DFT results

rev-vdW-DF2//r2SCAN+rVV10 gives MoO2Cl2 adsorbed on a full inhibitor layer of benzotriazole (bound by benzotriazole + OH* → C6H4N3* + H2O; 2.1 per nm²) on amorphous SiO<sub>2</sub> with 4.1 OH/nm² (1.45 nm² supercell) (remark: not checked against measurements; one patch of a glass that a learned potential made; the slab has a lower form) a molecular adsorption energy (negative if bound) of -0.93 eV. RPBE on r2SCAN geometries predicts that Ti<sub>2</sub>AlN (P6<sub>3</sub>/mmc) has a formation energy of -1.1 eV/atom. RPBE//rev-vdW-DF2 predicts that SiCl<sub>2</sub>OC(CH<sub>3</sub>)(CHC(CH<sub>3</sub>)(O))* → SiClOC(CH<sub>3</sub>)(CHC(CH<sub>3</sub>)(O))* + Cl* on the Ru/Si-terminated (110) surface of CsCl-type RuSi (remark: the saddle has no imaginary mode on a rigid slab) has an activation barrier from the adsorbed reactant of 0.67 eV. r2SCAN (VASP) gives Pd substituting for Au at an intrinsic stacking fault (ISF) on (111) in Au (Fm-3m) (remark: not checked against measurements) a segregation energy (on the site nearest the fault plane, negative if bound) of 0.059 eV and a segregation energy (on the lowest site near the fault, negative if bound) of 0.005 eV. DD-PBE0 gives one absorbed water molecule (undissociated or split into a hydroxyl pair) in an amorphous oxide with cation ratio In:Ga:Zn = 3:1:1 (at a site beside a void where it rests at charge 0 as two hydroxyls, with O bonded to Ga at 1.89 Å, In at 2.23 Å, and O bonded to Ga at 1.97 Å, In at 2.23 Å) (remark: a learned potential made the glass; not checked against measurements, and a related check on crystals missed; one site in one model) an energy as two hydroxyls less that as the whole molecule of -0.29 eV. DD-PBE0 predicts that an O<sub>2</sub> molecule at an interstitial site in amorphous InGaZnO with an In:Ga:Zn ratio of 2:1:3 (remark: a learned potential made the glass; not checked against measurements, and a related check on crystals missed) has a standard deviation over sites beside voids of the effective correlation energy U of 0.40 eV. r2SCAN-D4//PBE0-D3(BJ) gives the gas-phase reaction AlCp3 + H2O → AlCp2(OH) + CpH (remark: not checked against measurements; the reactants first form a complex; the barrier from the reactants' complex may be much higher) an activation enthalpy at 298 K (one step, from separated reactants) of -46.6 kJ/mol. ωB97M-V//ωB97X-D3(BJ) gives the removal of one hydrogen atom from an isolated InH<sub>3</sub>(OH<sub>2</sub>) molecule to leave InH<sub>2</sub>(OH<sub>2</sub>) (remark: not checked against measurements) a bond dissociation energy at 0 K of 3.14 eV. transition-state theory on optB88-vdW//r2SCAN+rVV10 predicts that the reaction Ru(chd)(CO)3 → Ru(chd)(CO)2* + CO (Ru(chd)(CO)3 = tricarbonyl(1,3-cyclohexadiene)ruthenium) on amorphous Si<sub>3</sub>N<sub>4</sub> with 4.3×10¹⁴ cm⁻² NH<sub>2</sub> and 4.3×10¹⁴ cm⁻² NH (10 Pa gas pressure, 1.16 nm² cell) (remark: not checked against measurements; its edge-sharing tetrahedra may be unusually reactive; one patch of a glass that a learned potential made; the slab has a lower form) has a Arrhenius activation energy of desorption of the gaseous product (250 °C) of 0.14 eV and a log10 of the rate constant of desorption of the gaseous product in s⁻¹ (250 °C) of 12.7. ωB97M-V/SMD//B3LYP-D4 with no outer waters predicts that [AuBr<sub>3</sub>(H<sub>2</sub>O)] dissolved in water (square planar, S = 0) has a HOMO energy of -9.900 eV, a LUMO energy (may be a diffuse state) of -2.720 eV, a continuum solvation energy of -70.2 kJ/mol and a dipole moment of 7.59 D. RPBE+D4 predicts that interstitial H at the coincidence interface of Al-terminated θ-CuAl2(001) with two sheets of graphene (one solute atom per 1.08 nm², matched at 3:20 surface cells, rotated by 15°, graphene strained by 3.5% and -0.4%) (remark: the same calculation in r2SCAN missed its lab check; an idealized interface, with no sites tried inside the graphene) has a Rice-Wang change in the work of separation per solute atom (negative if embrittling) (solute on the graphene fracture surface) of 1.47 eV. RPBE//r2SCAN+rVV10 predicts that the reaction Si-H* + MoOCl4 → Si-MoOCl3* + HCl (ligand exchange on a hydrogen-ended surface) on Si(100)-(2×1) with H-Si-Si-H surface dimers (1.18 nm² surface cell) (remark: not checked against measurements; a higher saddle may lie on the way; the path was followed in a higher electronic state) has a transition-state energy (relative to the separated reactants) of 1.69 eV and a reverse barrier (from the adsorbed products) of 0.42 eV. r2SCAN+rVV10//rev-vdW-DF2 gives CH<sub>3</sub>CHCH(ads) → CH<sub>3</sub>CCH(ads) + H(ads) on the W(110) surface (remark: the same calculation in rev-vdW-DF2 missed its lab check; the saddle is mainly another motion than the bond's breaking) an activation barrier from the adsorbed reactant of 0.00 eV. transition-state theory on optB88-vdW//r2SCAN+rVV10 gives the reaction [C5HF6O2]* + Ru(tmm)(CO)3 → [C5HF6O2]Ru(tmm)(CO)2* + CO (Ru(tmm)(CO)3 = tricarbonyl(trimethylenemethane)ruthenium) at a full inhibitor layer of hexafluoroacetylacetone (enol) (bound by Hhfac → C5HO2F6* + ½ H2; 2.8 per nm²), less one molecule per cell, on bare TiN(100) (1.78 nm² cell, gas at 10 Pa) (remark: not checked against measurements; a structure isn't fully relaxed; from a constrained structure, not a true saddle; its electronic state is in doubt; with estimated vibrations) a log10 of the rate constant of the reaction from the adsorbed state in s⁻¹ (250 °C) of -19.3. harmonic transition-state theory on optB88-vdW//rev-vdW-DF2 gives Zn–Cl bond cleavage in adsorbed ZnCl on Cu(111), leaving Zn* and Cl* (remark: the same calculation in rev-vdW-DF2 missed its lab check on barriers) a log10 of the forward rate constant in s⁻¹ (200 °C) of 9.8, a log10 of the forward rate constant in s⁻¹ (300 °C) of 10.2, a log10 of the forward rate constant in s⁻¹ (400 °C) of 10.5 and a log10 of the backward rate constant in s⁻¹ (300 °C, per site at unit coverages) of 12.1. PBE0-D3(BJ) gives the gas-phase reaction SiF3(NHiPr) → SiF3 + NHiPr (remark: not checked against measurements) a bond dissociation enthalpy at 298 K of 453.8 kJ/mol and a reaction entropy at 298 K and 1 bar of 181 J/(mol K). RPBE//r2SCAN+rVV10 predicts that the reaction In* + SiCl4(g) → [1 Si in In's place, with 1 Cl adsorbed]* + InCl3(g) at a top In atom (originally bonded to 5 O) on bare bixbyite In2O3(111) (1.78 nm² cell) (remark: not checked against measurements) has a reaction energy of the conversion of -1.76 eV. r2SCAN+rVV10 predicts that Mo on W's site in free-standing monolayer 2H-WSe2 (remark: a lower bound, as the guest's own compounds aren't counted; not checked against measurements) has a formation energy when neutral (W-rich, with Mo from bcc Mo) of -0.44 eV and a formation energy when neutral (Se-rich, with Mo from bcc Mo) of -2.06 eV. r2SCAN ΔSCF on r2SCAN+rVV10 geometries gives a C atom (in C8H11O2Si; bonded to H and 2 C; one of 5 alike) of the adsorbed product of the step O-H* + SiPh(OMe)3 → O-SiPh(OMe)2* + MeOH on hydroxylated m-HfO<sub>2</sub>(-111) slab with 2.3 singly coordinated and 2.3 bridge-bonded OH groups per nm² of surface (adsorbed at an areal density of 0.76/nm²) (remark: not checked against measurements; the product may have lower forms) a core-level C 1s binding-energy shift (relative to C bonded to H and 2 C in gaseous SiPh(OMe)3, 1.39 and 1.40 Å from its heavy neighbours) of -0.52 eV, an initial-state part of the C 1s shift (relative to C bonded to H and 2 C in gaseous SiPh(OMe)3, 1.39 and 1.40 Å from its heavy neighbours) of 0.16 eV and a final-state (screening) part of the C 1s shift (relative to C bonded to H and 2 C in gaseous SiPh(OMe)3, 1.39 and 1.40 Å from its heavy neighbours) of -0.68 eV. PBE0-D3(BJ)/SMD//B3LYP-D4 gives the Si-Si bond-breaking attack of HF<sub>2</sub>⁻(aq) on the Si(SiH<sub>3</sub>)<sub>2</sub>(OH)-SiH<sub>3</sub> cluster model of silicon (plus 4 explicit H2O, etchant conc. 1 M, proceeding associatively) (remark: this method missed its lab check) a Gibbs energy of the reactant complex relative to the separated reactants (25 °C) of 16.3 kJ/mol, a Gibbs energy of the first transition state relative to the separated reactants (Si-F forms and 2 H transfers, 25 °C) of 55.7 kJ/mol, a Gibbs energy of the first intermediate relative to the separated reactants (adduct, 25 °C) of 46.5 kJ/mol, a Gibbs energy of the second intermediate relative to the separated reactants (with the bond broken and a new group on the center, 25 °C) of 70.6 kJ/mol, a Gibbs energy of the third transition state relative to the separated reactants (2 H transfers, 25 °C) of 72.9 kJ/mol and a Gibbs energy of the product complex relative to the separated reactants (25 °C) of -55.7 kJ/mol. a collision-limit estimate on ωB97M(2)//PBE0-D3(BJ) predicts that the gas-phase reaction SiMe(NH2)3 → Si(NH2)3 + Me (remark: not checked against measurements) has a log10 of an upper bound on the high-pressure rate constant in s⁻¹ (200 °C) of -25.5, a log10 of an upper bound on the high-pressure rate constant in s⁻¹ (300 °C) of -17.8 and a log10 of an upper bound on the high-pressure rate constant in s⁻¹ (400 °C) of -12.4. scalar-relativistic r2SCAN gives an isolated neutral V–La atom pair (lowest electronic state found, classical scattering, repulsive part of the potential, La projectile on a stationary V target, lab-frame energy) (remark: not checked against measurements) a nuclear stopping cross section (at 373 eV) of 630 eV Å², a nuclear stopping cross section (at 1118 eV) of 1200 eV Å², a nuclear stopping cross section (at 3727 eV) of 2150 eV Å² and a nuclear stopping cross section (at 11180 eV) of 3390 eV Å². optB88-vdW//rev-vdW-DF2 predicts that the dissociation of adsorbed NH<sub>3</sub> into adsorbed NH<sub>2</sub> and H on C<sub>6</sub>H<sub>6</sub>-precovered Mo(110) (1.1 C<sub>6</sub>H<sub>6</sub> per nm²) (surface cell area 1.75 nm²) (remark: not checked against measurements) has a reaction energy (each species adsorbed separately) of -0.87 eV. DLPNO-CCSD(T)/CBS//B3LYP-D4 plus ωB97M-V/SMD solvation predicts that GeH(SiH<sub>3</sub>)(OH)-H + HF (Ge-H cleavage in water, SiGe cluster model) (plus 3 explicit H2O, etchant conc. 1 M, proceeding associatively) (remark: this method missed its lab check) has a Gibbs energy of the reactant complex relative to the separated reactants (25 °C) of 22.4 kJ/mol, a Gibbs energy of the first transition state relative to the separated reactants (Ge-F forms and 4 H transfers, 25 °C) of 83.6 kJ/mol, a Gibbs energy of the intermediate relative to the separated reactants (adduct, 25 °C) of 15.8 kJ/mol, a Gibbs energy of the second transition state relative to the separated reactants (Ge-H breaks and 4 H transfers, 25 °C) of 147.9 kJ/mol and a Gibbs energy of the product complex relative to the separated reactants (25 °C) of -6.7 kJ/mol. ωB97M-V/SMD//B3LYP-D4 gives the aqueous SiHF<sub>2</sub>-H + OH⁻ reaction (Si-H bond broken) (plus 3 explicit H2O, etchant conc. 1 M, proceeding associatively) (remark: this method missed its lab check; no saddle was found, so a constrained structure stands in for it) an electronic energy of the first transition state relative to the separated reactants (Si-O forms and H transfer) of -16.6 kJ/mol and an electronic energy of the third transition state relative to the separated reactants (Si-O forms and H transfer) of -40.4 kJ/mol. RPBE gives interstitial N at the Σ3 (111)[1-10] symmetric tilt grain boundary in CsCl-type IrAl (one solute atom per 0.62 nm²) (remark: not checked against measurements) a segregation energy from an interstitial site in bulk IrAl (negative if bound) (most stable site) of -2.22 eV. GGA-PBEsol predicts that Ge on Ti's site in TiSi2 (Fddd) (with a the shortest axis and c the longest) (remark: not checked against measurements) has a formation energy relative to that of Ge's most stable site (extreme Ti-rich limit, where a native defect costs no energy) of 5.26 eV, a formation energy relative to that of Ge's most stable site (extreme Si-rich limit, where a native defect costs no energy) of 0.00 eV and a formation energy relative to that of Ge's most stable site (chemical potentials midway between their two extremes) of 2.61 eV. ωB97M-V//ωB97X-D3(BJ) gives gaseous RhF6 (name: rhodium hexafluoride) a ground-state spin multiplicity of 4. PBE0-D3(BJ)//ωB97X-D3(BJ) gives the gas-phase reaction Al(CH3CH(CH3)O)(CH3)2 + Si(O)(OSiH3)3 → Al(CH3CH(CH2)O)(CH3)2 + Si(OH)(OSiH3)3 (second reactant: a molecular model of a non-bridging oxygen, which is an Si-O radical; surface modeled: silica) (remark: not checked against measurements; the pair has a much lower bound form, so the molecule may stay on the site instead) a reaction enthalpy at 298 K of -79.7 kJ/mol. RPBE//rev-vdW-DF2 predicts that atomic C adlayer on Ir(211) (surface cell area 1.09 nm²) (remark: the surface itself rearranges) has a mean formation energy per adsorbate (16.4 per nm², against CH4(g) and H2(g)) of 2.60 eV and a mean formation energy per adsorbate (17.4 per nm², against CH4(g) and H2(g)) of 2.65 eV. LAK on r2SCAN geometries gives an H atom (of a hydroxyl; nearest O at 0.997 and 1.67 Å; its O has In at 2.27 Å (which has 5 O), In at 2.31 Å (6 O), In at 2.31 Å (5 O)) at interstitial H (charge -1; as a hydroxyl; nearest metals In at 2.6 Å, In at 2.6 Å, Ga at 2.7 Å, Ga at 2.8 Å and In at 2.8 Å) in InGaZnO<sub>4</sub> in a low-density amorphous state at 5.24 g/cm³ (remark: such values missed their lab check, which had only other elements; a learned potential made the glass; metals trap two of the electrons, and in HSE06 such forms are almost never as stable as charge +1) a quadrupole coupling C_Q of ²H of 0.198 MHz and a field-gradient asymmetry η of 0.03. r²SCAN predicts that interfacial Cl in the Cu(111)/Al<sub>2</sub>O<sub>3</sub>(0001) coincidence interface (alpha polymorph of Al<sub>2</sub>O<sub>3</sub>, Al-terminated) (solute on an Cu site 0.3 Å from the interface, one per 0.72 nm², 13:4 cell match, 13.9° rotation, Al<sub>2</sub>O<sub>3</sub> strain -4.2% and -4.2%) (remark: not checked against measurements; an idealized interface, with no sites tried inside the Al2O3; the cell's two interfaces act on each other across the thin layer) has a segregation energy from a substitutional site in bulk Cu (negative if bound) of -1.42 eV.